Calculated properties

| formula | method | remark | bond dissociation energy (BDE) at 0 K [eV] |
|---|---|---|---|
| vapor-phase elimination of atomic Cl from MnO2Cl to give MnO2 | ωB97M-V//ωB97X-D3(BJ) | not checked against measurements; a ground state's spin is unsure | 3.12 |